First-principles data

hexagonal GeNi2Sr (space group P6_3/mmc), (11-24) face, NSP calculation; r2SCAN; surface energy σ 1.2 J/m^2